crystal	case	method	remark	¹¹⁵In NQCC (C_Q) [MHz]
InGaZnO4 (amorphous, quench rate = 270 K/ps)	In atom (bonded to 5 O; to 6 O without the defect; 2.12 Å from the defect) at an O vacancy (charge +2; the missing O was bonded to 1 In, 1 Ga and 1 Zn; nearest metals Zn at 1.7 Å, In at 2.1 Å, Ga at 2.9 Å, Zn at 3.2 Å and Zn at 3.5 Å)	HSE06 on r²SCAN geometries	such values missed their lab check, which had only other elements; a learned potential made the glass; includes a lasting rearrangement of the glass	181